lithium perrhenate (LiReO₄) [P2/c]; r²SCAN; computed energy gap 2.92 eV
NaBaLaI6 [P3]; r2SCAN+rVV10; computed energy gap 2.67 eV